When Cs$_2$Cd$_2$SSe$_2$ in C2/m, monoclinic (+1% biaxial strain parallel to (100)) is calculated with DFT-r2SCAN, the volume per atom is 34.3 Å^3/atom.